compound & symmetry & case & method & remark & result & experiment \\
\hline
monoclinic La$_{8}$Al$_{2}$Ge & C2/m, no. 12 & - & DFT (PBEsol) & - & density of states within about 0.4 eV of the Fermi level 1.097 states/eV per atom; shear modulus (Hill average) 11.85 GPa; Young's modulus (Hill average) 32.50 GPa; Poisson's ratio (Hill average) 0.371; longitudinal speed of sound in a polycrystal 3.020 km/s; transverse speed of sound in a polycrystal 1.367 km/s & - \\
Rb2NaAsF6 & Fm-3m & neutral Na vacancy, 40-atom cell, from the pure elements & DFT-LDA & doubtful: it includes the strain energy of another functional's geometry & formation energy 4.70 eV & - \\
rhombohedral cadmium dibromide & R$\bar{3}$m, no. 166 & freestanding sheet, 1 ML & MVS & - & ionization energy 7.99 eV & - \\
orthorhombic SnSi$_{5}$ & Cmc2$_{1}$, no. 36 & neutral Si-on-Sn antisite defect, cell size N$_{atoms}$ = 36 & DFT (PBEsol) & - & density of states within about 0.4 eV of the Fermi level 0.072 states/eV per atom & - \\
cubic TiIrPdCu (110) & F$\bar{4}$3m, no. 216 & 8.5-Å-thick slab & r2SCAN+SOC & - & density of states within about 0.2 eV of the Fermi level 0.476 states/eV per atom & - \\
CaLaRu2Sn2 & P4mm & - & r2SCAN meta-GGA & - & density of states within about 0.4 eV of the Fermi level 0.532 states/eV per atom & - \\
orthorhombic Ba$_{2}$CaS$_{3}$ (100) & Immm, no. 71 & 6.4-Å-thick slab & DFT (PBEsol) & - & calculated smallest direct gap 1.169 eV & - \\
rhombohedral VSnO$_{2}$ (11$\bar{2}$0) & R$\bar{3}$m, no. 166 & 6.1-Å-thick slab & HSE03 & - & largest spin moment on one atom 2.128 μB & - \\
Sc$_{5}$HfN$_{4}$ & - & slab cut parallel to the (100) plane, film thickness ~13 Å, plane indexed on the ordered lattice, Bi replacing the outermost Sc atoms & OFR2 & - & calculated band gap 0.00 eV & - \\
tetragonal LaRhGa$_{4}$Si$_{2}$ & P4/mmm, no. 123 & - & DFT (PBEsol) & - & bulk modulus 102 GPa & - \\
PtGe2 & P21/c & - & HSE12s & - & calculated band gap 0.00 eV & PtGe2 (Pnnm): band gap = 0 eV (metallic, no gap) \\
trigonal Ni$_{3}$Cu$_{3}$Al$_{2}$ & P3m1, no. 156 & - & r2SCAN meta-GGA & - & density of states within about 0.4 eV of the Fermi level 0.632 states/eV per atom; spin polarisation near the Fermi level -43.86 %; largest spin moment on one atom 0.799 μB & - \\
scheelite-type yttrium vanadate & I4$_{1}$/a, no. 88 & Sb substituting for vanadium, 1/4 substitution & DFT (PBEsol) & - & calculated widest gap near the Fermi level 2.822 eV; calculated gap between filled and empty levels 2.822 eV & undoped YVO4 (I41/amd): band gap = 3.7 eV (phosphor host, Eu activated) \\
tetragonal Li$_{5}$PS & P4/mmm, no. 123 & neutral vacant P site, 56-atom simulation cell, with respect to the elemental phases & HSE06 hybrid DFT & doubtful: it includes the strain energy of another functional's geometry & formation energy 4.76 eV & - \\
monoclinic NbS$_{2}$Br$_{2}$ & C2/m, no. 12 & freestanding sheet, 2 monolayers & MACE-MPA-0+D3(BJ) (machine-learned potential) & - & cleavage energy 0.38 J/m2 & - \\
tetragonal ScAsSe & I4/mmm, no. 139 & neutral vacant As site, cell size N$_{atoms}$ = 30 & HSE06 hybrid DFT & - & calculated gap between filled and empty levels 0.000 eV & - \\
Pt10GeSi4 & P-1 & Ga substituting for Si (site 2 of 2), 1 in 8 & DFT (PBEsol) & - & density of states within about 0.4 eV of the Fermi level 0.236 states/eV per atom & - \\
hexagonal Hf$_{4}$AlC$_{3}$ & P6$_{3}$/mmc, no. 194 & neutral Hf self-interstitial, 48-atom simulation cell, with respect to the elemental phases & MACE-MPA-0 (machine-learned potential) & - & formation energy 1.31 eV & - \\
orthorhombic CaAg$_{2}$GeS$_{4}$ & I222, no. 23 & - & r2SCAN+D3(BJ) & - & volume 21.3 Å³/atom & - \\
monoclinic ordered In$_{1.5}$Ga$_{2.5}$C$_{3}$ & Pm, no. 6 & - & DFT (PBEsol) & - & volume 14.3 Å³/atom & - \\
tetragonal Cs$_{2}$NbBr$_{2}$I$_{4}$ & I4/mmm, no. 139 & Ta substituting for Nb, 1/4 substitution & r2SCAN meta-GGA & - & density of states within about 0.4 eV of the Fermi level 0.759 states/eV per atom & - \\
tetragonal Sr$_{2}$Pt$_{3}$AgAl$_{4}$ & P$\bar{4}$m2, no. 115 & Ca substituting for Sr, 1/8 substitution & r2SCAN+SOC & doubtful: it includes the strain energy of another functional's geometry & substitution energy -0.12 eV & - \\
rhombohedral TiRu$_{4}$NiAl$_{2}$ & R$\bar{3}$m, no. 166 & neutral vacant Ru site (14-fold site), cell size N$_{atoms}$ = 32 & r2SCAN meta-GGA & - & density of states within about 0.4 eV of the Fermi level 0.649 states/eV per atom & - \\
tetragonal NiAg$_{2}$Cu$_{4}$ & I4mm, no. 107 & - & DFT (PBEsol) & - & formation energy 0.06 eV/atom & - \\
monoclinic potassium chloroaurate & P2$_{1}$/c, no. 14 & neutral K self-interstitial, 24-atom simulation cell, with respect to the elemental phases & r2SCAN+D3(BJ) & doubtful: it includes the strain energy of another functional's geometry & formation energy -2.85 eV & - \\
tetragonal Cs$_{2}$NbSBr$_{5}$ & I4mm, no. 107 & P substituting for S, 1/4 substitution & r2SCAN meta-GGA & - & net spin moment of the cell 1 μB; largest spin moment on one atom 0.395 μB & - \\
trigonal BaSbAs & P3m1, no. 156 & Ni substituting for As, 1/9 substitution & PET-OMat-S (machine-learned potential) & - & substitution energy -0.04 eV & - \\
CePdSb & P63/mmc & (11-20) surface, 9.1 Å film & r2SCAN meta-GGA & doubtful: it includes the strain energy of another functional's geometry & surface energy 1.18 J/m2 & - \\
hexagonal Hf$_{5}$Si$_{3}$ & P6$_{3}$/mcm, no. 193 & Mg substituting for Hf (15-fold site), 1/20 substitution & DFT (PBEsol) & - & substitution energy 1.41 eV & - \\
CaVB4 & P6/mmm & (11-20) surface, 6.1 Å film & PET-MAD-S 1.6 (machine-learned potential) & - & surface energy 2.23 J/m2 & - \\
monoclinic La$_{8}$PtAu$_{2}$ (110) & C2/m, no. 12 & 5.0-Å-thick slab & HSE12s & - & calculated band gap 0.00 eV & - \\
orthorhombic CdZn$_{2}$S$_{3}$ (100) & Imm2, no. 44 & 7.7-Å-thick slab & DFT (PBEsol) & - & electron affinity 3.91 eV & - \\